First-principles data

Crystal  Space group  System  Functional  Remark  Result
amorphous InGaZnO4 with 6.9 OH per nm²  -  surface O atom (bonded to H and Ga, and to Hf of the adsorbate; 0.7 Å below the adsorbate-free surface's top heavy atom) beside intact adsorbed HfCp(NMe2)3, coverage 0.86 per nm²  HSE06 ΔSCF on r²SCAN+rVV10 geometries  its lab check passed, but had no case like this; one small patch, and a learned potential made the glass; the surface is metastable, as it has a lower form  BE(O 1s) relative to E_vac of the surface prior to adsorption (single-line experimental calibration) 536.55 eV; binding energy offset of the oxygen 1s photoemission peak from the substrate's own peak 2.01 eV
the gas-phase dissociation SiH2(NSi2H6)⁺ → SiH2⁺ + NSi2H6  -  -  ωB97M-V//ωB97X-D3(BJ)  not checked against measurements  ΔE_diss(0 K) 6.14 eV
diffusion of the Al interstitial or interstitialcy along the Σ5 (310)[001] symmetric tilt grain boundary in diamond-cubic Si  -  charge +1  r²SCAN  not checked against measurements; no finite-size charge correction  barrier height for diffusive migration along [001] 0.50 eV
ZrIr  Cmcm  r2SCAN structure, axes a < c < b  r²SCAN + Boltzmann transport with a constant mean free path  this method missed its lab check; a component's sign depends on the scattering that is assumed; so anisotropic that a polycrystal's value can lie far from the mean  ordinary Hall coefficient for B ∥ a and ωcτ ≪ 1 at 295 K (RH < 0 for electrons) 9.18 ×10⁻¹⁰ m³/C; initial slope dρ_H/dB of the ordinary Hall resistivity for B ∥ b at 295 K (negative if electron-like) 1.10 ×10⁻¹⁰ m³/C; ordinary part of the weak-field Hall coefficient at 295 K for H//c (RH < 0 if electron-like) 4.15 ×10⁻¹⁰ m³/C; ordinary Hall coefficient R0 in the weak-field limit at 295 K, averaged over directions (negative for electron-like carriers) 4.81 ×10⁻¹⁰ m³/C
wurtzite GaN with In on 8.33% of the cation sites  -  (0001) film at +1% biaxial strain, one quasi-random Ga44In4N48 cell  r²SCAN  the same calculation in r2SCAN+rVV10 missed its lab check  ordinary component of the high-frequency dielectric tensor, E ⊥ c 5.64; electronic dielectric constant along [0001] 5.72
a-Ga-Zn-O (cation ratio Ga:Zn = 1:1)  -  O atom (bonded to 2 Ga and 1 Zn at 1.84 to 2.02 Å), defect-free, melt-quenched sample 1  r²SCAN with semicore states  such values missed their lab check; a learned potential made the glass  ¹⁷O quadrupolar coupling constant C_Q 4.65 MHz
surface reaction cyclo[C(CH₂CH₃)CH₂CH₂CH₂CH₂](ads) → cyclo[C(CH₂CH₃)CH₂CH₂CH₂CH](ads) + H(ads) on Co(0001)  -  -  rev-vdW-DF2  not checked against measurements  reaction energy with each species adsorbed separately -0.81 eV
CH₃Cl adsorbed on Ru/Si-terminated CsCl-type RuSi(110)  -  -  rev-vdW-DF2  -  nearest surface Ru distance from adsorbate Cl 2.57 Å; longest carbon-hydrogen bond length in the adsorbate 1.10 Å; carbon–chlorine bond length in the adsorbate 1.81 Å
the reaction AlHF* → AlF* + H* on Ir(111)  -  -  optB88-vdW//rev-vdW-DF2  this method puts whole depositions too far uphill; a bond is so stretched that an adsorbate may be little more than its pieces  reaction energy with each species adsorbed separately 0.07 eV
Ti₄P₃  I4̄3d  DFT-r2SCAN optimised crystal structure  r²SCAN + Boltzmann transport with a constant mean free path  not checked against measurements  [ρ(B) − ρ(0)]/ρ(0) (orbital, B ⊥ J, mean of three axes, Bλ = 100 T nm) 1.8 %; [ρ(B) − ρ(0)]/ρ(0) (orbital, B ⊥ J, mean of three axes, Bλ = 1000 T nm) 37 %; orbital contribution to the longitudinal magnetoresistance at Bλ = 100 T nm, averaged over x, y and z 1.0 %; orbital contribution to the longitudinal magnetoresistance at Bλ = 1000 T nm, averaged over x, y and z 23 %
gaseous CuF(NH2)  -  name: amidofluorocopper  PBE0-D3(BJ)//ωB97X-D3(BJ)  not checked against measurements  IE_v 10.00 eV
single B dopant replacing a host atom 1.2 Å under the Cu(110) surface  -  structural relaxation displaces boron from the site  BEEF-vdW on rescaled rev-vdW-DF2 geometries  the same calculation in rev-vdW-DF2 missed its lab check on pure metals; a whole plane shifted sideways, so it may depend on the slab's size  substitutional impurity formation energy (μ_B set by gaseous BH₃ minus 3/2 H₂, μ_Cu by bulk solid Cu) 0.63 eV
gas-phase dissociative ionization e⁻ + PtMe(cod) → PtMe + cod⁺ + 2 e⁻  -  cod: 1,5-cyclooctadiene  PBE0-D3(BJ)//ωB97X-D3(BJ)  not checked against measurements  0 K thermochemical limit for the reaction 10.60 eV
cubic TiSrO₃  Pm3̄m  Ni at an interstitial site (Niᵢ)  r²SCAN  -  Q_Bader(Ni), q = +4 1.20 e; Q_Bader(Ni), q = +3 1.16 e; Q_Bader(Ni), q = +2 0.94 e
Σ3 (111̄)/(1̄1̄5)[11̄0] asymmetric tilt grain boundary in fcc Rh  -  -  r²SCAN + Landauer transport  this method missed its lab check  specific resistance 0.344 fΩ m²; mean reflection coefficient for electrons arriving from the (111̄) grain 42.1 %; mean reflection coefficient for electrons arriving from the (1̄1̄5) grain 46.0 %; Landauer–Büttiker conductance per unit area 1.282 ×10¹⁵ S/m²
BPSG oxide with atomic ratios B/Si = 3/14 and P/Si = 2/14 (simulation cell Si₂₈B₆P₄O₇₅)  -  reaction Si-O + H2O → Si-OH + H-O of one molecule with one Si-O bond, at a typical Si–O–Si linkage of 128°, breaking bond 1.64 Å, target Si bonded to 4 O, leaving O to 2 Si  PBE0-D3(BJ) on r²SCAN+rVV10 geometries  the glass is a bond-switching model; a higher saddle may lie on the way  computed Γ-point band gap of the cell at the transition state 7.72 eV
MoO(CH₃)Cl(ads) → MoO(CH₃)(ads) + Cl(ads) on the Mo(110) surface  -  -  harmonic transition-state theory on optB88-vdW//rev-vdW-DF2  the same calculation in rev-vdW-DF2 missed its lab check on barriers  log10(k1/s⁻¹), forward step, T = 200 °C 11.5; log10(k1/s⁻¹), forward step, T = 300 °C 11.8; log10(k1/s⁻¹), forward step, T = 400 °C 12.1; log₁₀(k_−1/s⁻¹), reverse step, per site with θ = 1 for each reacting adsorbate, T = 300 °C 7.3
host Si-O bond close to the interface of an amorphous HfO₂ film on amorphous SiO₂  -  1.3 Å into the amorphous SiO2 from interface 1, total charge 0, reaction: Si-O + a free H atom → Si• + H-O  r²SCAN + transition-state theory with a kT/h prefactor  one path at one site in one model; the bonds that change differ from those named; the path may cross electronic states; an end point may not be fully relaxed; more than one step, with one saddle converged; not checked against measurements  log10 of the forward rate constant (s⁻¹) from the ZPE-corrected barrier at 125 °C -12.4; log10 of the forward rate constant (s⁻¹) from the ZPE-corrected barrier at 400 °C -1.8
wz-ZnO with a cation-site Be concentration of 25%  -  (0001) layer biaxially strained by -3%, one quasi-random Zn₃₆Be₁₂O₄₈ structure, one polar domain  LDA  not checked against measurements  piezoelectric tensor component e31 -0.87 C/m2; piezoelectric tensor component e15 -0.61 C/m2; e31,eff of a substrate-clamped thin film -1.16 C/m2
dehydrated a-SiO₂ (strained, exposed Si sites, 1.4 free OH nm⁻²)  -  O atom (in C3H5O2; bonded to C) of reacted EtCOOH (split into C3H5O2 (on Si) and H (on O)), θ = 0.69 nm⁻²  r²SCAN ΔSCF on r²SCAN+rVV10 geometries  not checked against measurements; one small patch, and a learned potential made the glass; the surface is metastable, as it has a lower form; other products may be lower  core-level O 1s binding-energy shift (relative to O bonded to C in gaseous EtCOOH) -0.03 eV; initial-state part of the O 1s shift (relative to O bonded to C in gaseous EtCOOH) 0.92 eV; final-state (screening) part of the O 1s shift (relative to O bonded to C in gaseous EtCOOH) -0.95 eV
SiH₄ on bare tetragonal rutile SnO₂(110)  -  non-dissociative adsorption, θ = 0.78 nm⁻²  rev-vdW-DF2//r²SCAN+rVV10  not checked against measurements; depends on the slab's thickness; at best metastable, as a reacted form is lower in r2SCAN+rVV10  Ead (negative values indicate attraction to the surface) -0.51 eV
SiCl₃N(CH₃)₂ on Co/Si-terminated CoSi₂(110)  -  -  optB88-vdW//rev-vdW-DF2  the same calculation in rev-vdW-DF2 missed its lab check on binding energies  Gibbs free energy change on adsorption (harmonic) at 200 °C and 10 Pa 0.49 eV; Gibbs free energy change on adsorption (harmonic) at 300 °C and 10 Pa 0.76 eV; Gibbs free energy change on adsorption (harmonic) at 400 °C and 10 Pa 1.02 eV
gas-phase dissociative ionization e⁻ + SiMe2F → SiMeF + CH3⁺ + 2 e⁻  -  -  B2GP-PLYP-D3(BJ)//ωB97X-D3(BJ)  not checked against measurements  0 K thermochemical limit for the reaction 12.13 eV
wz-GaN with a cation-site Dy concentration of 8.33%  -  zero stress, one Ga₄₄Dy₄N₄₈ special quasirandom structure (SQS), single-domain  GGA-PBEsol  not checked against measurements  elastic stiffness C11 305 GPa; elastic stiffness C12 128 GPa; elastic stiffness C13 104 GPa; elastic stiffness C33 316 GPa; elastic stiffness C44 81 GPa
isolated F atom on a single WSe₂ layer  -  -  transition-state theory on rev-vdW-DF2 with r²SCAN+rVV10's prefactor  the same calculation in r2SCAN+rVV10 missed its lab check on barriers; only a scale, as the barrier is under 3 kT  hopping rate per path in the easiest direction at 100 °C 3.9e+11 s⁻¹; hopping rate per path in the easiest direction at 250 °C 8e+11 s⁻¹; hopping rate per path in the easiest direction at 400 °C 1.2e+12 s⁻¹
aqueous conversion of [RuO3(OH)(H2O)] (trigonal bipyramidal, doublet) to [RuO3(OH)] (tetrahedral, doublet)  -  any H2O consumed or released counted as liquid water  ωB97M-V/SMD//B3LYP-D4 with no outer waters  not checked against measurements  standard Gibbs energy change at 25 °C -4.1 kJ/mol
Al(CH₃)Cl₂/Ru(0001)  -  -  RPBE//rev-vdW-DF2  the same calculation in rev-vdW-DF2 missed its lab check on binding energies; a bond is so stretched that an adsorbate may be little more than its pieces; some starts fell apart, so it may be short-lived  Gibbs free energy change on adsorption (harmonic) at 200 °C and 10 Pa 0.27 eV; Gibbs free energy change on adsorption (harmonic) at 300 °C and 10 Pa 0.53 eV; Gibbs free energy change on adsorption (harmonic) at 400 °C and 10 Pa 0.78 eV
single Zn adatom on freestanding graphene with a four-atom hole (one C and its three neighbours) passivated by one H per rim atom (6 rim atoms)  -  -  rev-vdW-DF2 on r²SCAN+rVV10 geometries  not checked against measurements  penetration barrier through the sheet from the landing site 1.56 eV
[Pd(NH₃)₄]²⁺ in aqueous solution  -  singlet square-planar complex  ωB97M-V/SMD//B3LYP-D4 with no outer waters  -  HOMO energy -10.158 eV; LUMO level (possibly a diffuse orbital) 0.424 eV; Gibbs energy of solvation in a continuum solvent -858.9 kJ/mol; dipole moment relative to the centre of mass 0.24 D
gas-phase dissociative electron attachment e⁻ + B(OMe)3 → B(OMe)2⁻ + OCH3  -  -  PBE0-D3(BJ)//ωB97X-D3(BJ)  not checked against measurements  0 K thermochemical limit for the reaction 5.17 eV
In-Ga-Zn oxide (amorphous, 3:1:1 metal atomic ratio)  -  O atom (of a hydroxyl; neighbours Zn at 1.95 Å (which has 4 O), Zn at 2.03 Å (4 O), In at 2.18 Å (5 O); H at 0.969 Å; 0.97 Å from the defect) at interstitial H (charge -1; as a hydroxyl; nearest metals Zn at 2.3 Å, Zn at 2.5 Å, In at 2.5 Å, In at 2.8 Å and Ga at 3.0 Å)  r²SCAN  not checked against measurements; a learned potential made the glass; metals trap two of the electrons, and in HSE06 such forms are almost never as stable as charge +1; includes a lasting rearrangement of the glass; without the cell's charged background, about 0.2 eV higher per unit of positive charge; with the core hole its sign may differ  O 1s XPS binding energy shift (initial-state approximation) referenced to the mean of all O sites in the defect-free film 1.06 eV; initial-state oxygen 1s core-electron binding energy minus that of the same atom without the defect 0.52 eV
polar dissociation of an isolated MoClBr₄ molecule to MoBr₄⁺ and Cl⁻ by electron impact  -  -  ωB97M-V//ωB97X-D3(BJ)  not checked against measurements  0 K thermochemical limit for the reaction 6.71 eV